When perovskite SrTiO₃:Ba (4 Ba_Sr per 8 f.u.) (one quasi-random cell, (001) film at 0% biaxial strain, space group Cc, pseudocubic axes a ≤ b) is calculated with PBEsol on r²SCAN+rVV10 geometries (remark: not checked against measurements; for one orientation of the dopants), the mean Born effective charge of Sr along a is 2.59 e, the mean Born effective charge of Sr along b is 2.59 e, the mean Born effective charge of Sr along c is 2.58 e, the mean Born effective charge of Ba along a is 2.77 e, the mean Born effective charge of Ba along b is 2.77 e and the mean Born effective charge of Ba along c is 2.78 e.